{"formula": "monoclinic hafnium dioxide", "case": "Sc_Hf, total magnetic moment 1 μB for q = 0 and 0 μB for q = -1", "xc": "HISS", "remark": "the same atoms are lower as another defect; the host also self-traps holes; such values missed their lab check", "vertical photoionization energy (hole release from charge 0) [eV]": 2.58}
{"formula": "one Ag atom on free-standing monolayer h-BN with a V_B + 3 O complex (single B vacancy, 3 rim atoms replaced by O)", "case": "at its adsorption site", "xc": "r2SCAN+rVV10", "Bader charge of Ag [e]": 0.02, "Hirshfeld moment of Ag [μB]": 0.83, "net spin moment [μB]": 1, "shortest Ag-O distance [Å]": 2.76}